Calculated properties

With r²SCAN shifted to the HSE06 gap, we obtain for monoclinic LiRa3IrO6 (lithium radium iridium oxide) [C2/c] a theoretical offset of the absorption onset above the band gap of 0.08 eV, a direct absorption onset at α = 10 μm⁻¹ of 2.04 eV and a theoretical maximum power conversion efficiency of a 0.5 μm thick solar cell from direct absorption of 20.5 %.

With r²SCAN shifted to the HSE06 gap, we obtain for trigonal NaAgRuCl6 (sodium silver ruthenium chloride) [P-31c] a theoretical offset of the absorption onset above the band gap of 0.04 eV, a direct absorption onset at α = 10 μm⁻¹ of 1.83 eV, a direct absorption coefficient at 589 nm of 2.8 per μm and a theoretical maximum power conversion efficiency of a 0.5 μm thick solar cell from direct absorption of 31.1 %.